1. CsCl-type RuAl Σ9 (221)[1-10] symmetric tilt grain boundary with interstitial F, 3.75 solute atoms per nm²: r2SCAN meta-GGA shortest fluorine-aluminum distance 1.80 Å, shortest fluorine-ruthenium distance 2.42 Å, net Bader charge of the F solute atom -0.92 e, solute-induced expansion normal to the boundary (relative to the clean boundary) 0.27 Å